With LAK, we obtain for Be3MgS2Se2 (space group R3m) (remark: doubtful: it includes the strain energy of another functional's geometry) a formation energy of -1.1 eV/atom.
With r2SCAN+D3(BJ)-ATM, we obtain for Lu2Hf2O7 (lutetium hafnate) (space group C2/m, no. 12) a formation energy of -3.7 eV/atom.